| Compound | Method | Remark | Reaction enthalpy at 298 K [kJ/mol] |
|---|---|---|---|
| gas-phase reaction of CpNi(η³-C3H5) with Si2H6 to give CpNiH and CH2CHCH2SiH2SiH3 | CCSD(T)//ωB97X-D3(BJ) | not checked against measurements; a large T1 diagnostic | 165.4 |
| gas-phase reaction Si(nPr)(OMe)3 → SiH(OMe)3 + propene | r2SCAN-D4//PBE0-D3(BJ) | not checked against measurements | 128.8 |
| gas-phase reaction Te(OEt)2 + NH3 → Te(NH2)(OEt) + EtOH | CCSD(T)//PBE0-D3(BJ) | not checked against measurements | 11.0 |
| SnCl2 + Si2H6 → SnHCl + SiH3SiH2Cl (gas-phase ligand exchange) | PBE0-D3(BJ)//ωB97X-D3(BJ) | not checked against measurements | 64.5 |
| homogeneous gas-phase protolytic reaction between IrCl(CO)3 and CH3OH producing Ir(CH3O)(CO)3 and HCl | r2SCAN-D4//ωB97X-D3(BJ) | the same calculation in ωB97M-V missed its lab check on transition metals' reaction enthalpies | 80.1 |
| gas-phase reaction cyclo[C(CH(CH3)2)CH2CH2CH(CH3)CH2CH] → cyclo[C(CHCH3)CH2CH2CH(CH3)CH2CH] + CH3 | rev-vdW-DF2//PBE0-D3(BJ) | - | 297.0 |
| HfF4 + AlCl3 → HfClF3 + AlCl2F (gas-phase ligand exchange) | PBE0-D3(BJ)//ωB97X-D3(BJ) | not checked against measurements | -0.7 |
| gas-phase reaction cyclo[CH(SiCl3)CHCHCHCH] → cyclo[C(SiCl2)CHCHCHCH] + HCl | r2SCAN-D4//PBE0-D3(BJ) | not checked against measurements | 285.6 |